Computed values

CaY₂HfP₄ (space group #10), neutral Hf on the Y site (site 1 of 2), 32-atom cell; GGA-PBEsol; D(E) averaged from about 0.4 eV below to about 0.4 eV above E_F 0.167 states/eV per atom
HfRh₂Ga (space group #139), Ru substitutional on Rh, 1 in 16; HSE03; D(E) averaged from about 0.4 eV below to about 0.4 eV above E_F 0.214 states/eV per atom